compound & system & theory & remark & ¹⁷O NMR quadrupolar coupling parameter C_Q [MHz] \\
\hline
InGaZnO$_4$ in the amorphous state & O atom (bonded to 2 In, 1 Ga and 1 Zn; 3.15 Å from the defect) at an O vacancy holding two H (charge 0; as two H on metals; the missing O was bonded to 1 Ga and 3 Zn; nearest metals Zn at 1.7 Å, Zn at 1.9 Å, Zn at 2.5 Å, Ga at 3.1 Å and In at 3.4 Å) & HSE06 on r2SCAN geometries & such values missed their lab check; a learned potential made the glass & -3.10 \\
amorphous indium zinc oxide with an atomic In:Zn ratio of 1:3 & O atom (bonded to 2 In and 2 Zn; 3.12 Å from the defect) at an O vacancy holding one H (charge +1; as H on metal; the missing O was bonded to 1 In and 3 Zn; nearest metals In at 1.9 Å, Zn at 2.0 Å, Zn at 2.0 Å, Zn at 2.3 Å and Zn at 3.4 Å) & LAK on r2SCAN geometries & such values missed their lab check; a learned potential made the glass; includes a lasting rearrangement of the glass; the sign means little, as η is near 1 & -1.55 \\